Calculated properties

PBEsol run on orthorhombic Pd4Ge (Cmmm, no. 65), (100) slab, d_slab = 6.0 Å finished: work function φ = 4.9 eV
PBEsol run on Hf3Si2 (P4/mbm), (100) surface, 7.0 Å film finished: work function φ = 3.9 eV
HSE06 run on Ca2MgPt2, (100) slab, approx. thickness 9 Å, Ba instead of the outermost Ca finished: work function φ = 2.3 eV
PBEsol run on Ta3Mo2Rh, (010) slab, ~13 Å thick ({110} of the parent cubic lattice), outermost Mo replaced by Mn finished: work function φ = 4.5 eV
r²SCAN run on VB2, (10-11) film, about 8 Å thick, with Ti for the outermost V finished: work function φ = 4.4 eV
vdW-DF3-opt1 run on hexagonal TaCu2 (P6/mmm, no. 191), (11-20) slab, d_slab = 6.3 Å finished: work function φ = 5.2 eV
HSE06 run on orthorhombic TiCo (Pnma, no. 62), (010) slab, d_slab = 8.1 Å finished: work function φ = 4.4 eV
PBEsol run on NbPd8, (100) slab, ~8 Å thick ({110} of the parent cubic lattice), outermost Pd replaced by Ni finished: work function φ = 4.8 eV
BEEF-vdW run on orthorhombic Ir3Co (Imm2, no. 44), (100) slab, d_slab = 4.0 Å finished: work function φ = 5.1 eV
HSE06 run on hexagonal NbNi3 (P6_3/mmc, no. 194), (0001) slab, d_slab = 8.5 Å finished: work function φ = 4.9 eV
r²SCAN run on tetragonal LaYAgCu (P4mm, no. 99), (110) slab, d_slab = 5.0 Å finished: work function φ = 2.9 eV
vdW-DF2 run on trigonal SrYAu2Zn2 (P-3m1, no. 164), (11-20) slab, d_slab = 9.1 Å finished: work function φ = 3.7 eV
PBEsol run on cubic WAu (Pm-3m, no. 221), (110) slab, d_slab = 18.1 Å finished: work function φ = 5.1 eV
optB88-vdW run on tetragonal HfTaAu (P4/nmm, no. 129), (100) slab, d_slab = 8.6 Å finished: work function φ = 4.1 eV
PBEsol run on Cu3Au-type PtCu3, (311) slab, d_slab = 6.6 Å finished: work function φ = 4.9 eV
r²SCAN+rVV10 run on trigonal Ni2AuInSb (P3m1, no. 156), (11-20) slab, d_slab = 6.3 Å finished: work function φ = 4.7 eV